Simulation summary

freestanding rutile-type TiO<sub>2</sub> (P42/mnm) nanosheet with (110) faces and a thickness of 4 cation layers, without adsorbed species | HSE06 on r2SCAN+rVV10 geometries (remark: not checked against measurements; these methods wrongly put other TiO2 phases below rutile) | relative energy with respect to the bulk rutile phase (P42/mnm) 142.5 meV per cation